crystal & symmetry & theory & density of electronic states g(E) within roughly 0.2 eV on either side of the Fermi level [states/eV per atom] \\
\hline
V5Mo & P-3m1 & PBEsol & 1.414 \\
cubic O1 Sc6 Y2 & Fm-3m & LDA & 1.441 \\